Computed values

## amorphous Ga-Zn oxide (Ga:Zn = 1:5), O atom (bonded to 1 Ga and 2 Zn; to 1 Ga and 3 Zn without the defect; 3.60 Å from the defect) at interstitial H (charge +1; as a hydroxyl; nearest metals Zn at 2.4 Å, Zn at 2.5 Å, Zn at 2.5 Å, Zn at 2.6 Å and Zn at 2.8 Å)
r²SCAN results
remark: not checked against measurements; a learned potential made the glass; includes a lasting rearrangement of the glass; without the cell's charged background, about 0.2 eV higher per unit of positive charge; with the core hole its sign may differ
initial-state O 1s core-level binding energy shift relative to the O average in the defect-free film: 0.08 eV
O 1s binding energy shift in the initial-state approximation, relative to the same atom without the defect: -0.18 eV

## amorphous oxide of In and Zn in the atomic ratio 2:1, O atom (bonded to 3 In and 1 Zn; 3.87 Å from the defect) at interstitial H (charge -1; as a hydroxyl; nearest metals In at 2.4 Å, In at 2.7 Å, In at 2.7 Å, In at 2.8 Å and Zn at 2.8 Å)
r²SCAN results
remark: not checked against measurements; a learned potential made the glass; the structure isn't a minimum in HSE06; it may ionize in a larger cell; metals trap two of the electrons, and in HSE06 such forms are almost never as stable as charge +1; without the cell's charged background, about 0.2 eV higher per unit of positive charge; with the core hole its sign may differ
initial-state O 1s core-level binding energy shift relative to the O average in the defect-free film: 0.38 eV
O 1s binding energy shift in the initial-state approximation, relative to the same atom without the defect: 0.03 eV

## amorphous In-Ga oxide (In:Ga = 1:2), O atom (bonded to 2 In and 2 Ga; 2.89 Å from the defect) at an O vacancy (charge 0; the missing O was bonded to 2 Ga; nearest metals Ga at 1.6 Å, Ga at 1.7 Å, Ga at 2.6 Å, In at 3.3 Å and In at 3.5 Å)
r²SCAN results
remark: not checked against measurements; a learned potential made the glass; with the core hole its sign may differ
initial-state O 1s core-level binding energy shift relative to the O average in the defect-free film: 0.51 eV
O 1s binding energy shift in the initial-state approximation, relative to the same atom without the defect: -0.13 eV

## amorphous indium gallium zinc oxide with an atomic ratio of In:Ga:Zn = 10:1:1, O atom (bonded to 2 In and 1 Zn; 2.64 Å from the defect) at an O vacancy (charge +2; the missing O was bonded to 3 In; nearest metals In at 1.8 Å, In at 2.4 Å, In at 2.5 Å, In at 3.2 Å and In at 3.3 Å)
r²SCAN results
remark: not checked against measurements; a learned potential made the glass; without the cell's charged background, about 0.2 eV higher per unit of positive charge; with the core hole its sign may differ
initial-state O 1s core-level binding energy shift relative to the O average in the defect-free film: -0.27 eV
O 1s binding energy shift in the initial-state approximation, relative to the same atom without the defect: 0.22 eV

## amorphous oxide of In and Zn in the atomic ratio 1:2, O atom (bonded to 4 In; 3.65 Å from the defect) at interstitial H (charge -1; as H on metal; nearest metals Zn at 1.6 Å, In at 1.9 Å, Zn at 2.1 Å, Zn at 2.6 Å and Zn at 3.2 Å)
r²SCAN results
remark: not checked against measurements; a learned potential made the glass; usually not the lowest form at this charge; without the cell's charged background, about 0.2 eV higher per unit of positive charge; with the core hole its sign may differ
initial-state O 1s core-level binding energy shift relative to the O average in the defect-free film: -0.19 eV
O 1s binding energy shift in the initial-state approximation, relative to the same atom without the defect: -0.10 eV

## amorphous oxide of In and Zn in the atomic ratio 1:3, O atom (bonded to 2 In and 2 Zn; 1.93 Å from the defect) at an O vacancy (charge +2; the missing O was bonded to 3 In and 1 Zn; nearest metals In at 2.0 Å, Zn at 2.3 Å, In at 2.4 Å, In at 2.7 Å and In at 3.5 Å)
r²SCAN results
remark: not checked against measurements; a learned potential made the glass; includes a lasting rearrangement of the glass; without the cell's charged background, about 0.2 eV higher per unit of positive charge; with the core hole its sign may differ
initial-state O 1s core-level binding energy shift relative to the O average in the defect-free film: 0.19 eV
O 1s binding energy shift in the initial-state approximation, relative to the same atom without the defect: 0.43 eV

## amorphous Ga-Zn oxide (Ga:Zn = 5:1), O atom (bonded to 3 Ga; 3.56 Å from the defect) at an O vacancy (charge 0; the missing O was bonded to 3 Ga; nearest metals Ga at 1.5 Å, Ga at 1.6 Å, Ga at 2.1 Å, Ga at 3.6 Å and Ga at 3.7 Å)
r²SCAN results
remark: not checked against measurements; a learned potential made the glass; with the core hole its sign may differ
initial-state O 1s core-level binding energy shift relative to the O average in the defect-free film: -0.40 eV
O 1s binding energy shift in the initial-state approximation, relative to the same atom without the defect: -0.20 eV

## amorphous In-Zn oxide (In:Zn = 1:1), O atom (bonded to 3 In and 1 Zn; 2.93 Å from the defect) at interstitial H (charge -1; as H on metal; nearest metals Zn at 1.6 Å, In at 1.9 Å, Zn at 2.2 Å, In at 3.2 Å and In at 3.2 Å)
r²SCAN results
remark: not checked against measurements; a learned potential made the glass; usually not the lowest form at this charge; without the cell's charged background, about 0.2 eV higher per unit of positive charge; with the core hole its sign may differ
initial-state O 1s core-level binding energy shift relative to the O average in the defect-free film: 0.01 eV
O 1s binding energy shift in the initial-state approximation, relative to the same atom without the defect: -0.14 eV

## amorphous Ga-Zn oxide (Ga:Zn = 1:1), O atom (bonded to 1 Ga and 2 Zn; 2.89 Å from the defect) at an O vacancy (charge 0; the missing O was bonded to 2 Ga and 1 Zn; nearest metals Ga at 1.6 Å, Zn at 1.7 Å, Ga at 2.8 Å, Zn at 3.0 Å and Ga at 3.2 Å)
r²SCAN results
remark: not checked against measurements; a learned potential made the glass; with the core hole its sign may differ
initial-state O 1s core-level binding energy shift relative to the O average in the defect-free film: -0.49 eV
O 1s binding energy shift in the initial-state approximation, relative to the same atom without the defect: 0.01 eV

## amorphous oxide of In and Ga in the atomic ratio 2:1, O atom (neighbours Ga at 1.80 Å (which has 4 O), In at 2.15 Å (6 O), In at 2.16 Å (6 O); 3.25 Å from the defect) at an O vacancy holding two H (charge 0; as two H on metals; the missing O was bonded to 2 In and 2 Ga; nearest metals Ga at 2.0 Å, Ga at 2.0 Å, In at 2.6 Å, In at 2.6 Å and Ga at 3.5 Å)
r²SCAN results
remark: not checked against measurements; a learned potential made the glass; with the core hole its sign may differ
initial-state O 1s core-level binding energy shift relative to the O average in the defect-free film: -0.16 eV
O 1s binding energy shift in the initial-state approximation, relative to the same atom without the defect: -0.44 eV

## amorphous indium gallium zinc oxide with an atomic ratio of In:Ga:Zn = 1:4:1, O atom (bonded to 2 Ga and 1 Zn; 3.06 Å from the defect) at an O vacancy holding one H (charge -1; as H on metal; the missing O was bonded to 3 Ga; nearest metals Ga at 1.6 Å, Ga at 1.7 Å, Ga at 2.1 Å, Ga at 3.4 Å and Ga at 3.5 Å)
r²SCAN results
remark: not checked against measurements; a learned potential made the glass; metals trap two of the electrons, and in HSE06 such forms are almost never as stable as charge +1; without the cell's charged background, about 0.2 eV higher per unit of positive charge; with the core hole its sign may differ
initial-state O 1s core-level binding energy shift relative to the O average in the defect-free film: -0.01 eV
O 1s binding energy shift in the initial-state approximation, relative to the same atom without the defect: -0.05 eV

## amorphous indium gallium zinc oxide with an atomic ratio of In:Ga:Zn = 4:1:1, O atom (bonded to 3 In and 1 Zn; 3.64 Å from the defect) at an O vacancy (charge +2; the missing O was bonded to 4 In; nearest metals In at 2.2 Å, In at 2.5 Å, In at 2.5 Å, In at 2.6 Å and In at 3.1 Å)
r²SCAN results
remark: not checked against measurements; a learned potential made the glass; without the cell's charged background, about 0.2 eV higher per unit of positive charge; with the core hole its sign may differ
initial-state O 1s core-level binding energy shift relative to the O average in the defect-free film: 0.20 eV
O 1s binding energy shift in the initial-state approximation, relative to the same atom without the defect: 0.29 eV